Sc₂O in No. 164 by revTPSS => enthalpy of formation -2.00 eV/atom
LaYO3 in P21/m by GGA-PBEsol => enthalpy of formation -3.47 eV/atom